Computed values

When Pb2FeNbO6 [#123] (-0.8% biaxial strain in the (001) plane) is calculated with DFT-r2SCAN, the lattice strain perpendicular to the (001) planes is 0.760 %.